Computed values

Calculations on Al3 La1 O9 Y2 [Cm, No. 8] with evGW@r2SCAN yield a theoretical Eg (direct) of 4.813 eV.